Calculated properties

Calculations on the etch step (*Ge)(*GeH)2GeH + H2O(g) + H2O(g) → (*Ge)(*GeH)GeH(OH) + *GeH2 + H2O(g) (H2O breaking the Ge-Ge chain bond, with a second H2O as the proton's relay) on H-Ge(110) surface with each top Ge atom singly terminated (lateral cell size: 1.36 nm²) with r2SCAN+rVV10 (remark: not checked against measurements) yield a co-adsorption energy of both molecules before reaction (negative if bound) of -0.54 eV, a reaction energy (from the separated reactants to the separated products) of 0.95 eV, a reaction energy (from the separated reactants to the adsorbed products, before desorption) of 0.60 eV and a desorption energy of the gaseous product of 0.35 eV.